First-principles data

r2SCAN run on LiCaRuGa3 (R3m), +0.75% biaxial strain in the (0001) plane finished: lowest optical phonon at the zone centre (negative if imaginary) = 113.9 cm⁻¹
PET-OMAD-S (machine-learned potential) run on hexagonal PtZnIn₂ (P6₃/mmc) finished: lowest optical phonon at the zone centre (negative if imaginary) = 33.96 cm⁻¹